{"compound": "Ga7P3As4", "space_group": "Imm2, No. 44", "method": "TM", "computed widest band gap in the vicinity of the Fermi level [eV]": 1.242, "computed HOMO-LUMO energy gap ΔE_HL [eV]": 1.242}
{"compound": "(0001)-oriented CmCl3 surface", "space_group": "P63/m, No. 176", "system": "slab thickness = 10.3 Å", "method": "DFT-PBEsol", "average nearest-neighbor distance [Å]": 2.748, "distance between the top and bottom atomic planes of the slab [Å]": 8.654, "shortest interatomic distance d_min [Å]": 2.663}
{"compound": "(110)-oriented Pt4Mo5 surface", "space_group": "I4/mmm, No. 139", "system": "slab thickness = 17.7 Å", "method": "optPBE-vdW", "work function [eV]": 4.75}
{"compound": "SnGeSi6", "space_group": "Pmm2, No. 25", "system": "neutral point defect V(Sn), 32 atoms per supercell, pure elements as reference", "method": "DFT-HSE06", "remark": "doubtful: it includes the strain energy of another functional's geometry", "defect formation enthalpy ΔH_f [eV]": 2.98}
{"compound": "Sn3Ca12SiO4", "space_group": "P4/mmm, No. 123", "method": "DFT-HSE06", "computed energy band gap [eV]": 0.43}
{"compound": "Ti2HfC3", "space_group": "I4/mmm, No. 139", "system": "neutral point defect V(Hf), 30 atoms per supercell, pure elements as reference", "method": "r2SCAN+D3(BJ)+SOC", "defect formation enthalpy ΔH_f [eV]": 9.70}
{"compound": "(100)-oriented Ni4Pd3Co surface", "space_group": "I4/mmm, No. 139", "system": "slab thickness = 5.5 Å", "method": "HISS", "remark": "doubtful: the cells may be in different spin or electronic states, so their differences needn't come from the stated change", "magnetization M [Bohr magnetons per atom]": 0.81}
{"compound": "HfBaP2O8", "space_group": "C2/m, No. 12", "system": "point defect Ge(P), substitution level 1/6", "method": "MS-B86bl", "remark": "doubtful: it includes the strain energy of another functional's geometry", "substitution energy [eV]": 4.83}